Simulation summary

Y2ScAlN4 (R-3m) was studied in DFT-LDA (remark: doubtful: the gap is so narrow that the bands may be crossed or inverted), where its calculated smallest direct gap equals 1.116 eV.